First-principles data

mBEEF run on Mo3Cr5 in P4/mmm (remark: doubtful) finished: density of states within about 0.2 eV of the Fermi level = 0.600 states/eV per atom